DFT results

HfSnS2Se2 (Pm), +2.4% biaxial strain in the (100) plane / PBE+D3(BJ) / longest S bond length in the first coordination shell 2.794 angstrom / relative change in the (100) interplanar spacing -3.195 %
ordered Ta0.5Nb0.5C (P-6m2), 5 GPa / PBE (remark: without LO-TO splitting) / highest optical phonon frequency at Γ 694 cm^-1